RuNiMgGa [F-43m]
functional: LAK
E_form: -0.29 eV atom⁻¹

W3MoAl2C2 [P3m1]
functional: WC
E_form: -0.07 eV atom⁻¹

In2C3N6 [C2/m]
functional: evGW0@PBEsol
calculated direct band gap: 3.310 eV

trigonal Al4Ga2P3Sb3 [P3m1], on the lattice of Ga2Al4P3As3
functional: DFT (LDA)
DOS near E_F (about ±0.4 eV): 0.076 states/eV per atom

beta-tungsten carbide, on the lattice of TiC
functional: r2SCAN-L
remark: doubtful
average v_F: 7.387 10⁵ m/s

orthorhombic GaNb [Cmcm]
functional: HISS
calculated electronic band gap: 0.00 eV

cubic barium yttrium oxide [Fd-3m]
functional: HISS+SOC
cell volume per atom: 17.4 Å³ per atom

tetragonal HgCu2SiSe4 [I-42m]
functional: DFT-r2SCAN
remark: doubtful: the gap is so narrow that the bands may be inverted
harmonic average of the effective mass of holes over crystal directions: 0.164 m₀

trigonal Ni2Pt3Ru [P3m1], on the lattice of RuCo3Ni2
functional: PBEsol+DMFT
largest lasting magnetic moment of any d shell in the paramagnetic regime: 0.290 μ_B
max. instantaneous d moment: 1.536 μ_B
mass enhancement factor: 1.527

orthorhombic HfSr2O4 [Pbam], -3% biaxial strain in the (001) plane
functional: vdW-DF3-opt1
cell volume per atom: 14.0 Å³ per atom

trigonal Zn4Cd2SeTe5 [P3m1]
functional: TASK
calculated direct band gap: 1.520 eV

hexagonal NiTaP [P6_3/mmc], on the lattice of HfNiP
functional: DFT (LDA)
DOS near E_F (about ±0.2 eV): 0.331 states/eV per atom
maximum local spin moment: 0.000 μ_B

trigonal Tl2CsI3 [P-3m1]
functional: DFT-HSE06
E_form: -1.12 eV atom⁻¹

monoclinic Te2SeSO8 [Cm], +3% biaxial strain in the (010) plane
functional: DFT-PBEsol
cell volume per atom: 16.1 Å³ per atom

Ga2PbBr6 [R3]
functional: PET-OMat-S+D3(BJ) (machine-learned potential)
E_form: -1.06 eV atom⁻¹

orthorhombic W3Mo [Immm], +2% biaxial strain in the (010) plane, other dimensions held
functional: PET-OMat-S (machine-learned potential)
wavenumber of the lowest-lying optical phonon at the Brillouin zone centre (negative if imaginary): 107.8 cm-1